First-principles data

compound; system; functional; In–N distance of the forming or breaking bond in the activated complex [Å]; C–Ti distance of the forming or breaking bond in the activated complex [Å]; In–C distance of the forming or breaking bond in the activated complex [Å]
bare TiN(100) surface; "reaction [C6H6N]* + InMe3 → Me* + [C6H6N]InMe2* (InMe3 = trimethylindium) at a full inhibitor layer of aniline (bound by aniline → C6H6N* + ½ H2; 4.5 per nm²), less one molecule per cell,, surface cell area 1.78 nm²"; r2SCAN+rVV10; 2.30; 2.20; 2.91